Simulation summary

When FeV3P6O24 (space group R3, No. 146) is calculated with r2SCAN+U, the Debye average elastic wave velocity (vm) is 4.21 km s⁻¹, the maximum sound velocity over all directions is 6.85 km s⁻¹, the slowest speed of sound in any crystal direction is 3.23 km s⁻¹, the acoustic impedance Z (polycrystal) is 19.1 MRayl and the minimum lattice thermal conductivity at 300 K (Cahill model) is 1.20 W/(m·K). When Al4B6O15 (space group R3, No. 146) is calculated with Boltzmann equation in the hybrid HSE06, the proportion of lattice thermal conductivity due to interband phonon tunnelling at 300 K (Boltzmann transport, HSE06) is 3.12 %, the κph anisotropy ratio (max/min, 300 K, HSE06-BTE) is 2.19, the smallest eigenvalue of κ_lat (HSE06, phonon BTE, T = 300 K) is 10.11 W/(m·K), the mean phonon Γ/ω (HSE06, 300 K) is 0.8 % and the HSE06-BTE ⟨κl⟩ at 300 K is 14.12 W/(m·K). When Sn3Ca9O2 (space group P-3m1, No. 164) is calculated with strained cells' levels (r2SCAN, without spin-orbit coupling), the deformation potential E_def of the valence band is 2.2 eV. When ZnCd2Te2S (space group Cmc2_1, No. 36) is calculated with r2SCAN+rVV10, the crystal density is 5.57 g/cm³, the formation energy with respect to competing phases is 56 meV per atom and the crystal binding energy relative to isolated atoms is 2.68 eV/atom. When KGdS4 (space group P4/nbm) (temperature: 300) is calculated with Boltzmann equation in the hybrid HSE06, the average fractional linewidth Γ/ω at T = 300 K from the HSE06 phonon BTE is 2.16 % and the proportion of lattice thermal conductivity due to interband phonon tunnelling at 300 K (Boltzmann transport, HSE06) is 4.63 %. When Sc3Sb2Se (space group Immm, No. 71) is calculated with anisotropic Eliashberg theory in r2SCAN, the superconducting transition temperature from anisotropic Eliashberg theory with the r2SCAN functional is 0.0 K. When Zn2PI(1 0 1) (space group I-42d, No. 122) is calculated with r²SCAN, the surface energy is 0.35 J m⁻². When stannite Cu2HgSiTe4 (space group I-42m) is calculated with r²SCAN, the volume per atom is 28.0 Å³ per atom. We ran r²SCAN on Al2MgLi6 (space group Pnnm, No. 58) and found that its E_form is -0.08 eV/atom. We ran HSE on russellite bismuth tungstate and found that its highest principal lattice thermal conductivity at 300 K from the Peierls–Boltzmann equation with the HSE06 hybrid functional is 2.44 W/(m·K). We ran r²SCAN on PbK6Se4 (space group P6_3mc, No. 186) and found that its modulus of rigidity (G) is 5 GPa and its E-modulus is 14 GPa. We ran phonons at Γ and the response to a field (r2SCAN+rVV10) on Cd4Se3S (space group Pmn21) and found that its total (electronic + ionic) dielectric constant passed to AMSET is 9.4 and its effective polar-mode energy Epo is 28 meV.